Simulation summary

CdAl4Sb4S (R3m)
functional: the Wannier-Mott model (on r2SCAN's masses and permittivity)
remark: by the Wannier-Mott model
calculated exciton binding energy E_b accounted for in the optical band gap: 0.02 eV

Mg2Cd3Se5 (Cmc21)
functional: the Wannier-Mott model (on r2SCAN's masses and permittivity)
remark: by the Wannier-Mott model
calculated exciton binding energy E_b accounted for in the optical band gap: 0.06 eV